crystal & symmetry & case & theory & remark & result \\
\hline
the gas-phase ion-pair formation e⁻ + WFCl5 → WFCl4⁺ + Cl⁻ + e⁻ & - & - & CCSD(T)//ωB97X-D3(BJ) & not checked against measurements; some of this molecule's thresholds have a large triples correction & thermochemical threshold energy at 0 K 7.31 eV \\
gaseous Ru(Me-amd) & - & name: (N,N'-dimethylacetamidinato)ruthenium & binary-encounter-Bethe (BEB) theory on G0W0 levels//ωB97X-D3(BJ) & not checked against measurements; a ground state's spin is unsure & electron-impact ionization rate coefficient (Maxwellian electrons, kT = 2 eV) 2.4e-15 m³/s; electron-impact ionization rate coefficient (Maxwellian electrons, kT = 3 eV) 1.2e-14 m³/s; electron-impact ionization rate coefficient (Maxwellian electrons, kT = 5 eV) 5.3e-14 m³/s; electron-impact ionization rate coefficient (Maxwellian electrons, kT = 10 eV) 2.1e-13 m³/s \\
Ru & P63/mmc & dissolved K & PBEsol on r2SCAN geometries & the same calculation in r2SCAN missed its lab check on differences between solutes & equilibrium activation energy of diffusion by vacancies, from its most stable site 4.22 eV \\
amorphous GaZnO_x (Ga/Zn = 1/2) & - & O atom (bonded to 1 Ga and 2 Zn; to 1 Ga and 3 Zn without the defect; 2.14 Å from the defect) at an O vacancy (charge +2; the missing O was bonded to 3 Zn; nearest metals Zn at 1.8 Å, Zn at 1.9 Å, Ga at 3.0 Å, Ga at 3.1 Å and Ga at 3.2 Å) & HSE06 on r2SCAN geometries & such values missed their lab check; a learned potential made the glass; includes a lasting rearrangement of the glass & quadrupole coupling C_Q of ¹⁷O 4.94 MHz \\
uncoated AlN(10-10) substrate & - & ordered monolayer of the thiol C11H25NS (R-SH → RS* + H*, R = 11-aminoundecyl, H* on a surface anion), grafting density 4.32 molecules/nm², 2 per simulation cell & rev-vdW-DF2 & this kind of calculation missed its lab check; such tilts were far too large & mean tilt of the tails from the surface normal 39 degrees \\
p(2×2) buckled-dimer reconstruction of clean Si(100) & - & band of the rock of CH3 bonded to Si (mixed with the antisymmetric Si-C stretch of CH3 bonded to Si; the 3rd highest in wavenumber of 3 such; 2 modes per cell) at the reacting site after the step SiMe3Cl → SiMe3* + Cl*, computational cell 1.2 nm² in area & r2SCAN+rVV10 & not checked against measurements; the product may have lower forms & infrared intensity (per cell, field normal to the surface) 0.0 km/mol \\
(0001) surface of β-Si3N4 bearing 6.0 F and 6.0 NH per nm² & - & recoil ejection of NH from the surface, kick 25° from the outward normal at a random open azimuth to the group NH as a whole, which has 2 N-Si bonds to the surface and whose N lies 1.32 Å below the highest atom, 1.50 nm² cell at 0 K, one trajectory after a recoil of 11.47 eV & r2SCAN molecular dynamics & - & magnetic moment within the NH's atomic spheres (at 63.46 fs) 1.26 μB \\
amorphous InZnO_x (In/Zn = 2/1) & - & Zn atom (bonded to 4 O; to 5 O without the defect; 2.35 Å from the defect) at an O vacancy (charge +2; the missing O was bonded to 4 In and 1 Zn; nearest metals In at 2.3 Å, In at 2.3 Å, Zn at 2.4 Å, In at 2.4 Å and In at 2.5 Å) & r²SCAN & such values missed their lab check; a learned potential made the glass & quadrupole coupling C_Q of ⁶⁷Zn 32.2 MHz; field-gradient asymmetry η 0.40 \\
HfZrO4 & Pc & W on Hf's site next to a vacancy of Hf, polar orthorhombic phase, Hf and Zr in alternate (001) planes, charge -3, spin 1/2, about C1 symmetry, nucleus: Zr with 7 O at 2.03 to 2.26 Å, 3.42 Å from the atom with the most spin & PBEsol on HSE06 geometries & not checked against measurements; the sign means little, as η is near 1 & quadrupole coupling eQVzz/h of ⁹¹Zr -22.2 MHz \\
In-Ga-Zn oxide (amorphous, 2:1:3 metal atomic ratio) & - & O atom (bonded to 1 In, 1 Ga and 1 Zn at 1.85 to 2.10 Å), quenched sample no. 7, free of defects & LAK on r2SCAN geometries & such values missed their lab check; a learned potential made the glass & quadrupole coupling C_Q of ¹⁷O 3.81 MHz \\
an O vacancy in amorphous In-Sn oxide (In:Sn = 9:1) & - & mean over sites & HSE06 (relaxed in HSE06) & a learned potential made the glass; probably too shallow; leaves out levels buried in the valence band, so may be too shallow; some of its traps are shallow in r2SCAN, and may ionise in a larger cell & filled Kohn-Sham defect level relative to the conduction band minimum (charge 0) -0.81 eV \\
RhAl & Pm-3m & Ag on Rh's site & optB86b-vdW on r2SCAN geometries & not checked against measurements & solution energy (against bulk Ag and bulk Rh) 2.72 eV \\
the reaction NH3* + F* → NH2* + HF* on Si/Ti-terminated C54-TiSi2(131) (axes a < b < c) & - & - & r2SCAN+rVV10//rev-vdW-DF2 & the same calculation in rev-vdW-DF2 missed its lab check & activation barrier from the separately adsorbed reactants 1.93 eV \\
Al- and Nb-codoped o-HfO2 (Pca2₁), Al at 6.25% and Nb at 6.25% of the cation sublattice & - & (001) film, in-plane biaxial strain 0%, a single quasi-random Hf28Al2Nb2O64 configuration, best (lowest) unconstrained path found for reversing P in 32 f.u. & PBEsol & not checked against measurements & switching barrier 41.2 meV per formula unit \\
single Al adatom at an A step (with a square microfacet) of Re(0001) & - & - & RPBE & - & energy at the step's foot relative to the terrace -0.987 eV \\
gas-phase reaction Ir(hfac)(CO)2 + CH3CH2I → Ir(C2H5)(hfac)I(CO)2 & - & hfac: hexafluoroacetylacetonate & transition-state theory with Eckart tunneling on PW6B95-D3(BJ)//ωB97X-D3(BJ) & the same calculation in ωB97M-V missed its lab check on rates; may be far slower at low pressure; backside and radical paths weren't searched & log10 of the rate constant in cm³ molecule⁻¹ s⁻¹ (100 °C, high-pressure limit) -34.4; log10 of the rate constant in cm³ molecule⁻¹ s⁻¹ (200 °C, high-pressure limit) -30.4; log10 of the rate constant in cm³ molecule⁻¹ s⁻¹ (300 °C, high-pressure limit) -27.7; log10 of the rate constant in cm³ molecule⁻¹ s⁻¹ (400 °C, high-pressure limit) -25.9 \\